Simulation summary

GGA-PBEsol predicts that a 2-atom Au cluster on monolayer MoTe2 (lowest form found, unreacted with the surface) (remark: the same calculation in r2SCAN+rVV10 missed its lab check) has a binding energy per atom against isolated adatoms (positive if bound) of 0.59 eV, an energy to detach one atom as an isolated adatom of 1.19 eV, an energy per atom relative to the bulk metal of 1.65 eV and a binding energy per atom against free atoms (positive if bound) of 2.08 eV.

rev-vdW-DF2 predicts that In_2/β-Si3N4(10-10) with surface NH2 and NH densities of 4.5 and 4.5 nm⁻², respectively (lowest-energy geometry found, no chemical reaction with the support) (remark: the same calculation in r2SCAN+rVV10 missed its lab check) has a binding energy per atom against isolated adatoms (positive if bound) of 0.37 eV, an energy to detach one atom as an isolated adatom of 0.75 eV and a binding energy per atom against free atoms (positive if bound) of 1.16 eV.